{"formula": "tetragonal Ca₂Ir₄Ge₃Sb", "sg": "P4̄m2, no. 115", "xc": "DFT-r2SCAN", "real part of the relative permittivity at 633 nm": -6.8, "ε″(633 nm)": 16}
{"formula": "trigonal YMg₂As₂", "sg": "P3̄m1, no. 164", "xc": "DFT-r2SCAN", "R(450 nm) [%]": 36, "R(550 nm) [%]": 24, "R(633 nm) [%]": 20, "R(650 nm) [%]": 19}
{"formula": "orthorhombic BaPdSb₂", "sg": "Cmcm, no. 63", "xc": "r²SCAN+rVV10", "average atomic basin volume of barium from Bader analysis [Å^3]": 27.5, "average atomic basin volume of palladium from Bader analysis [Å^3]": 22.1, "average atomic basin volume of antimony from Bader analysis [Å^3]": 31.1}
{"formula": "monoclinic yttrium chromite (YCrO₃)", "sg": "C2/c, no. 15", "xc": "DFT-HSE06", "maximum absolute local magnetic moment on Cr (atomic-sphere integration) [Bohr magnetons]": 2.38, "measured": "YCrO3 (Pnma): ordered moment 2.96 μB (for Cr, 4.2 K)"}
{"formula": "monoclinic SrAgSnTe₃", "sg": "P2₁/m, no. 11", "xc": "DFT-HSE06", "calculated band-gap energy (incl. SOC) [eV]": 0.00}
{"formula": "Sr3AsN", "sg": "Imma", "xc": "r²SCAN+rVV10", "As 4s PDOS per atom integrated over occupied states": 1.8, "centre of gravity of the occupied As 4s states with respect to the top of the valence band [eV]": -9.71, "As 4p PDOS per atom integrated over occupied states": 4.9, "centre of gravity of the occupied As 4p states with respect to the top of the valence band [eV]": -1.68, "N 2p PDOS per atom integrated over occupied states": 4.9, "centre of gravity of the occupied N 2p states with respect to the top of the valence band [eV]": -1.06}
{"formula": "tetragonal Li₂GaH₅", "sg": "I4₁/amd, no. 141", "xc": "r²SCAN shifted to the HSE06 gap", "ordinary-ray index of refraction at a wavelength of 589 nm": 1.84, "index of refraction along c at a wavelength of 589 nm": 1.87}
{"formula": "hexagonal Nb₄C₂BiAs", "sg": "P6̄m2, no. 187", "xc": "DFT-r2SCAN", "Fermi-level DOS projected onto Nb 4d orbitals (per eV per Nb atom)": 0.67, "Fermi-level DOS projected onto C 2p orbitals (per eV per C atom)": 0.082, "Fermi-level DOS projected onto Bi 6s orbitals (per eV per Bi atom)": 0.017, "Fermi-level DOS projected onto Bi 6p orbitals (per eV per Bi atom)": 0.26, "Fermi-level DOS projected onto As 4s orbitals (per eV per As atom)": 0.013, "Fermi-level DOS projected onto As 4p orbitals (per eV per As atom)": 0.11}